formula	space group	system	theory	remark	result
BaMn$_2$P$_2$	I4/mmm	(103) surface plane, top layer Mn, then P	r2SCAN meta-GGA	-	mean tensile surface stress (τ$_{11}$ + τ$_{22}$)/2 0.6 N/m
CuBe2GaSe4	I-42m	(001) surface, ending in half a plane of Be over 2 Se	r2SCAN meta-GGA	-	γ$_{surf}$ 0.69 J m-2
BaCdSb2	I4/mmm	(101) surface, ending in Sb over Cd	r2SCAN+rVV10	-	WF 3.36 eV
greenockite (CdS)	-	substitutional oxygen impurity at the sulfur site (OS), growth conditions most conducive to defect formation	r2SCAN+rVV10 with HSE06 band edges	-	E$_{form}$ (E$_F$ at midgap) 0.49 eV
ZnTe	F$\bar{4}$3m	aluminum-aluminum pair (AlZn–AlZn)	HSE06 hybrid DFT	-	binding energy ((Al$_\text{Zn}$-Al$_\text{Zn}$)$^{••}$ formed from Al$_\text{Zn}^{•}$ + Al$_\text{Zn}^{•}$, positive if bound) -0.34 eV; binding energy ((Al$_\text{Zn}$-Al$_\text{Zn}$)$^{×}$ formed from Al$_\text{Zn}^{•}$ + Al$_\text{Zn}^{•}$ + 2 e⁻, positive if bound) 0.66 eV
SrZr$_4$(AsO$_4$)$_6$	R$\bar{3}$	substitutional nitrogen impurity at the oxygen site (NO), 18f (0.01, 0.18, 0.09)	r2SCAN with HSE06 band edges	-	luminescence band width at 300 K for capture of an electron by the defect with charge 0 0.78 eV
C14 Laves phase DyOs$_2$	-	(10$\bar{1}$0) surface plane, top layer Dy$_2$Os, then 2 Os	r2SCAN meta-GGA	-	displacement of surface dysprosium atoms away from the middle of the slab 0.13 Å; displacement of surface osmium atoms away from the middle of the slab -0.12 Å
Ba(OH)$_2$·H$_2$O	Pmc2$_1$	(110) surface plane, top layer O (out of OH), then H (out of OH) and BaH	r2SCAN+rVV10	-	γ$_{surf}$ 0.56 J m-2
CoNb3S6	P6322	(10-11) surface, ending in S over S, Nb, S, S, Nb, S, S, Nb, S and Co	r2SCAN meta-GGA	-	WF 5.43 eV
Ba2BiSbO6	R-3	Bi on Ba's site	r2SCAN with HSE06 band edges	further charges may be stable	number of unpaired electrons per defect of charge +1 0.00; number of unpaired electrons per defect of charge 0 1
β-Ca$_2$SiO$_4$	P2$_1$/c	missing oxygen atom (VO), 4e site (0.15, 0.17, 0.14)	DD-RSH-CAM	-	(+2/0) transition level above the valence band 5.23 eV; (+2/0) transition level below the conduction band 3.32 eV; (0/-1) acceptor level above the valence band 7.75 eV; (0/-1) acceptor level below the conduction band 0.81 eV; (-1/-2) double acceptor level above the valence band 8.43 eV; (-1/-2) double acceptor level below the conduction band 0.13 eV
2H-MoS2	P63/mmc	Se on S's site next to a vacancy of S	r2SCAN meta-GGA	Se_S–v_S(-1) has its parts in two layers; at or just beyond a band edge in HSE06	(-1/-2) double acceptor level above the valence band 1.24 eV
alpha-SrCN$_2$	Pnma	substitutional phosphorus impurity at the nitrogen site (PN), 4c site (0.42, 0.25, 0.32)	r2SCAN with HSE06 band edges	further charges may be stable	number of unpaired electrons per defect of charge +1 1; number of unpaired electrons per defect of charge 0 0.00
CaIr$_3$Si$_7$	R$\bar{3}$c	scandium dissolved at low concentration	r2SCAN meta-GGA	it replaces Ca	enthalpy of solution at saturation -0.26 eV; relaxation volume ΔV$_{rel}$ -4.3 Å³ per solute atom
SrBi$_2$O$_4$	C2/m	substitutional lead impurity at the bismuth site (PbBi), 4i site at (0.42, 0, 0.73)	r2SCAN+rVV10 with HSE06 band edges	-	(+1/0) donor level above the valence band 1.19 eV; (+1/0) donor level below the conduction band 2.54 eV; (0/-1) acceptor level above the valence band 1.21 eV; (0/-1) acceptor level below the conduction band 2.52 eV
Cd(NH3)2B6O10N2H6	Fdd2	(010) surface, ending in H over N, from the bulk band edges	HSE06 hybrid DFT	-	IP 7.19 eV
NaCdAs	Pnma	cadmium antisite on the sodium site (CdNa), growth conditions most conducive to defect formation	r2SCAN with HSE06 band edges	-	E$_{form}$ (E$_F$ at midgap) 0.23 eV
SrRuO3	C2221	neutral O vacancy, site 8c at 0.24 0.41 0.72, O-rich	r2SCAN meta-GGA	-	defect formation energy 3.32 eV
Na$_{14}$Mn$_2$O$_9$	P$\bar{3}$	(10$\bar{1}$0) surface plane, top layer Na$_2$MnO$_2$, then NaO, from the bulk band edges	r2SCAN+U	-	IP 2.90 eV
Cu$_2$ZnSiTe$_2$S$_2$	C2	missing tellurium atom (VTe), growth conditions most conducive to defect formation	r2SCAN with HSE06 band edges	-	E$_{form}$ (E$_F$ at midgap) 2.17 eV
Cs$_2$CdSn$_3$Se$_8$	P2$_1$2$_1$2$_1$	substitutional fluorine impurity at the selenium site (FSe), site 4a: 0.24 0.63 0.16	r2SCAN+rVV10 with HSE06 band edges	further charges may be stable	(+1/-1) transition level above the valence band 1.51 eV; (+1/-1) transition level below the conduction band 0.51 eV
PdVSe4	C2/m	-	r2SCAN+rVV10	-	exfoliation energy 25.8 meV/Å^2; per-atom exfoliation energy 96 meV/atom; monolayer DOS at E$_F$ 0.29 per eV per atom; monolayer work function 5.56 eV; net magnetic moment of the monolayer 1.19 μB per formula unit
Ba$_3$HfSn$_2$O$_9$	P$\bar{3}$m1	(01$\bar{1}$2) surface plane, top layer a half-occupied layer of O, then BaSnO, 2 O and BaHfO	r2SCAN meta-GGA	-	energy of occupied surface states above the valence band maximum 0.50 eV; mean tensile surface stress (τ$_{11}$ + τ$_{22}$)/2 0.6 N/m
antiperovskite Mn3PtN	Pm-3m	(110) surface, ending in half a plane of Mn over MnPtN	r2SCAN meta-GGA	-	mean tensile surface stress (τ$_{11}$ + τ$_{22}$)/2 1.0 N/m